Formula & Symmetry & Method & Bulk modulus [GPa] \\
\hline
hexagonal ZrSi$_2$ & P6$_2$22, No. 180 & r2SCAN meta-GGA & 136 \\
tetragonal La$_2$Ni$_3$PtSi$_4$ & P$\bar{4}$m2, No. 115 & r2SCAN meta-GGA & 133 \\
BaCaVF7 & P21/c & r2SCAN+U & 57 \\
Ca2Ir4SnGe3 & P-4m2 & r2SCAN meta-GGA & 142 \\
NaBrO2 & P21/c & r2SCAN meta-GGA & 20 \\
Ir2NbGa & P4/mmm & r2SCAN meta-GGA & 266 \\
orthorhombic Ta$_4$Ir$_5$Al & Pmmm, No. 47 & r2SCAN meta-GGA & 285 \\
rhombohedral CaLa$_2$Ni$_3$Pt$_6$ & R$\bar{3}$m, No. 166 & r2SCAN meta-GGA & 153 \\
monoclinic PdPtBi & C2/m, No. 12 & r2SCAN meta-GGA & 89 \\
monoclinic KBe$_4$(BO$_3$)$_3$ & P2/c, No. 13 & r2SCAN meta-GGA & 117 \\
ScZr2Cu3 & P4/mmm & r2SCAN meta-GGA & 113 \\
monoclinic Y$_4$CuSe$_2$S & P2/m, No. 10 & r2SCAN meta-GGA & 77 \\